Cl substituting for Al at the Σ11 (113)[1-10] symmetric tilt grain boundary in L12 Al3Sc, GB solute coverage = 0.9 atoms nm⁻² by LAK + Landauer transport (remark: the same calculation in r2SCAN missed its lab check on pure metals' clean boundaries; may not be converged) => change in specific resistance relative to the clean grain boundary 0.070 fΩ m², resistance-area product 1.85 fΩ m², average probability of electron reflection 51.3 %, G/A (Landauer) 0.2781 ×10¹⁵ S/m²
InGaZnO₄ (amorphous, low density, 5.53 g/cm³), Ga atom (bonded to 4 O; 2.66 Å from the defect) at an O vacancy holding two H (charge 0; as two H on metals; the missing O was bonded to 2 In, 1 Ga and 1 Zn; nearest metals Ga at 1.7 Å, Zn at 2.1 Å, In at 2.5 Å, In at 2.8 Å and Ga at 2.9 Å) by r2SCAN (remark: not checked against measurements; a learned potential made the glass; with the core hole its sign may differ) => initial-state contribution to the Ga 1s binding energy shift from the average over Ga atoms in the defect-free film 0.01 eV, initial-state ΔBE(Ga 1s) vs. the same atom without the defect -0.21 eV
N on O's site in amorphous In-Ga-Zn oxide (In:Ga:Zn = 5:1:6), at an O site originally bonded to Zn at 1.94 Å, Zn at 1.97 Å, Zn at 2.03 Å, In at 2.10 Å by r2SCAN (remark: a learned potential made the glass; not checked against measurements, and a related check on crystals missed; one site in one model; in a larger cell the conduction band may take its electrons) => O-vacancy filling reaction energy vs. ½N₂ (q_empty = 0, q_filled = -1, E_F at CBM, favorable below zero) 1.20 eV, O-vacancy filling reaction energy vs. ½N₂ (q_empty = +2, q_filled = -1, E_F at CBM, favorable below zero) 2.27 eV
diamond-cubic Ge [Fd-3m], interstitial Ni by r2SCAN => Bader charge of the Ni atom in charge state 0 -0.07 e
initially clean beta-Si₃N₄(101̄0) with 3 O substituted for 2 N at each of 4.5 × 10¹⁴ sites/cm², reaction 2 N(surface) + 3 H2O(g) → 3 O(surface) + 2 NH3(g), 1.32 nm² supercell by r²SCAN+rVV10 (remark: not checked against measurements; a rebuilt layer, which a real surface needn't reach; the slab may be too thin) => coverage-averaged reaction energy, 0 → this coverage -6.64 eV, mean energy change of the reaction on going from 3.0 nm⁻² to this coverage -7.13 eV
isolated NO molecule on defect-free, free-standing hexagonal bilayer SiO₂, at the saddle point for passage through the sheet by r²SCAN+rVV10 => aperture expansion (mean in-plane nearest-neighbor displacement away from the guest) 0.03 Å, maximum displacement of the membrane atoms 0.08 Å, sheet distortion energy ΔE_dist 0.05 eV, total spin magnetic moment 1 Bohr magnetons
platinum replacing one titanium atom 4.2 Å below the silicon-terminated (021) face of C49-TiSi₂, axes a < c < b by BEEF-vdW on rescaled rev-vdW-DF2 geometries (remark: the same calculation in rev-vdW-DF2 missed its lab check on pure metals; the real surface would probably be partly covered by its own adatoms) => substitution energy of Pt for Ti relative to bulk Pt and bulk Ti 2.60 eV, ΔE_seg (this site minus the equivalent site at 4.5 Å depth) 0.09 eV
α-Al2O3 [R-3c], C on O's site next to interstitial H, charge 0, spin 1/2, about C1 symmetry, nucleus: O with 4 Al at 1.87 to 1.99 Å, 2.7 Å from the atom with the most spin by PBEsol on HSE06 geometries => isotropic part of the ¹⁷O hyperfine tensor -20.0 MHz, ¹⁷O dipolar hyperfine coupling T (A∥ = a_iso + 2T) -7.32 MHz, ¹⁷O quadrupole coupling constant 2.13 MHz, local spin population from Voronoi analysis 0.044 electrons
In-Ga-Zn oxide (amorphous, 4:2:3 metal atomic ratio), Ga atom (bonded to 4 O; 2.19 Å from the defect) at interstitial H (charge -1; as a hydroxyl; nearest metals Ga at 2.2 Å, Zn at 2.2 Å, Ga at 2.5 Å, Zn at 2.6 Å and In at 3.1 Å) by r2SCAN (remark: such values missed their lab check; a learned potential made the glass; metals trap two of the electrons, and in HSE06 such forms are almost never as stable as charge +1; includes a lasting rearrangement of the glass) => ⁷¹Ga quadrupolar coupling constant C_Q 12.5 MHz, quadrupolar asymmetry parameter η_Q 0.69
reaction Ru(chd)(CO)3(g) + 6 AlH3(N(CH3)3)(g) → RuAl6(s) + C6H6(g) + 6 N(CH3)3(g) + 3 CO(g) + 10 H2(g), chd: 1,3-cyclohexadiene by CCSD(T) with measured sublimation enthalpies and rev-vdW-DF2's formation energy of the solid => Δ_rH(298 K) 0.06 eV
titanium carbide [Fm3̄m, No. 225], interstitial H (Hᵢ) diffusion, without tunneling correction by r²SCAN + harmonic transition-state theory (remark: not checked against measurements; most of the impurity would be trapped at vacancies, so a measured diffusivity would be lower) => D_D/D_H at 100 °C 0.16, D_D/D_H at 400 °C 0.39, D_D/D_H at 800 °C 0.55
Y-substituted wurtzite GaN (8.33% cation-site substitution), (0001) film, ε_xx = ε_yy = +3%, single SQS cell (Ga₄₄Y₄N₄₈), single ferroelectric domain by PBEsol (remark: not checked against measurements) => stiffness tensor element c11 263 GPa, stiffness tensor element c12 91 GPa, stiffness tensor element c13 89 GPa, stiffness tensor element c33 271 GPa, stiffness tensor element c44 88 GPa